monoclinic Co2SbAsS2 (P21, monoclinic), +1% [001] uniaxial strain by PET-OMat-S+D3(BJ) (machine-learned potential) (remark: without LO-TO splitting) -> highest zone-center phonon frequency 386 cm-1